AgZnAl (Imm2) / r²SCAN / occupation n_4d per Ag atom: 9.8 / band center ε_4d − E_F of occupied Ag states: -5.92 eV / occupation n_3d per Zn atom: 10 / band center ε_3d − E_F of occupied Zn states: -8.00 eV / occupation n_3p per Al atom: 2.8 / band center ε_3p − E_F of occupied Al states: -4.05 eV
Y₂Ni₄Ga₃Si (P4̄m2) / r²SCAN / C11: 196 GPa / C12: 67.2 GPa / C13: 114 GPa / C33: 165 GPa / C44: 58.0 GPa / C66: 41.5 GPa
Mn₂AuN (P6₃/mmc) / r²SCAN / D(E_F): 0.37 per eV per atom
Rh₂TaAl (I4/mmm) / r²SCAN / D(E_F): 0.33 per eV per atom
YAg₂AsSe₄ (P2/m) / r²SCAN / V/N: 22.9 Å³/atom
HfWMn₂ (P4/mmm) / r²SCAN / calculated band-gap energy (incl. SOC): 0.00 eV
La4CoGa (C2/c) / r²SCAN / occupation n_4s per Ga atom: 1.2 / band center ε_4s − E_F of occupied Ga states: -5.80 eV / occupation n_4p per Ga atom: 2.1 / band center ε_4p − E_F of occupied Ga states: -1.20 eV
PtAl₄Ge (P4/mmm) / r²SCAN / L*: 75 / redness (a*): -4 / CIE 1976 b* coordinate: -9 / C* value in CIELAB color space: 10
YbRu2P2 (I4/mmm) / r²SCAN / rigidity modulus: 99.7 GPa / Young modulus: 243 GPa / negative ratio of transverse to axial strain: 0.22 / density: 9.33 g/cm^3 / bulk modulus of elasticity: 137 GPa / A_U: 0.46
RhSbTe₄ (P2/m) / HSE / calculated band-gap energy (incl. SOC): 0.00 eV
SrAu₂ (Imma) / r²SCAN / ⟨q_Bader⟩(Sr): 1.45 e / ⟨q_Bader⟩(Au): -0.73 e
V₃CrCo₁₂ (P4/mmm) / r²SCAN / total magnetic moment per atom: 0.40 μB per atom